DFT results

| compound | symmetry | method | remark | E_mix (ref. UBi and YBi, both Fm-3m) [meV/atom] |
|---|---|---|---|---|
| YUBi2 | P4/mmm | r²SCAN | doubtful | 9.766 |